According to r2SCAN, interstitial chlorine in low-density amorphous InGaZnO4 (5.53 g/cm³) (charge -1, as a chloride ion, with Cl bonded to Zn at 2.27 Å, Zn at 2.49 Å) (remark: a learned potential made the glass) has an ω_max of the defect (harmonic, host fixed) of 258 cm⁻¹ and a net Bader charge of that chlorine atom of -0.66 e.